DFT results

r2SCAN+rVV10 predicts that tetragonal GaCu$_2$BSe$_4$ (I-4, tetragonal) has a total magnetic moment per atom of 0.00 μ_B/atom.
r²SCAN predicts that monoclinic ZrCu$_2$SeS$_2$ (C2/m, monoclinic) has an incompressibility of 51 GPa.
r²SCAN gives the (211) surface of V3Zn (Pm-3n) an E$_{vac}$ − E$_F$ of 3.99 eV.
r²SCAN predicts that Gd2Cu2Sn (Cmmm) (remark: the magnetic order is undecided) has a maximum local moment m$_{max}$ of 7.17 Bohr magnetons, a spontaneous magnetization of 0.00 T, a spin polarization ratio at the Fermi energy (absolute value) of 0.00 % and a lowest energy among non-FM spin configurations, referenced to FM of -4 meV per magnetic atom.